First-principles data

r2SCAN predicts that Gd(SH)3 (#176) has a Js of 0.72 T.
r2SCAN gives ZrAgAuZn (F-43m) an average volume per atom of 17.5 A^3/atom.
HSE06 gives V4O3F9 (#1) a calculated minimum vertical gap between the valence and conduction bands of 2.82 eV.
HSE06 gives KLuP2S6 (#2) a calculated minimum vertical gap between the valence and conduction bands of 3.68 eV and a calculated Eg (with SOC) of 3.63 eV.
r2SCAN+U+rVV10 predicts that MnF5 (Pnma) has a per-atom electron population of the occupied Mn(3d) states of 4.5, a Mn 3d-band center vs. VBM (occupied states) of -4.21 eV, a per-atom electron population of the occupied F(2p) states of 5.4 and a F 2p-band center vs. VBM (occupied states) of -2.31 eV.
r2SCAN predicts that ZrCu4ZnAl2 (#166) has a modulus of the zinc nuclear quadrupole coupling e²Qq/h of 2.36 MHz, a position of the highest-frequency peak in the zinc NQR spectrum of 0.708 MHz, a Vzz(Al) of 1.53 ×10²¹ V/m², an aluminum electric field gradient (EFG) asymmetry parameter of 0.00, a modulus of the aluminum nuclear quadrupole coupling e²Qq/h of 5.43 MHz and a position of the highest-frequency peak in the aluminum NQR spectrum of 1.63 MHz.
r2SCAN with spin–orbit coupling predicts that ZnSnTeO6 (#150) has a valence-band spin splitting of 0.00 meV and a SOC-induced conduction-band spin splitting of 0.00 meV.
r2SCAN shifted to the HSE06 gap gives Ac6WO12 (#148) an ordinary index no at 589 nm (E ⊥ c) of 2.07 and a RI at 589 nm (along c) of 2.03.